We ran SCAN on Hf2NbTaTiC5 (space group Imm2, No. 44) (remark: doubtful: it includes the strain energy of another functional's geometry) and found that its energy of mixing from Hf2NbTi2C5 and Hf2NbTa2C5 in the Imm2 structure is -20.25 meV/atom.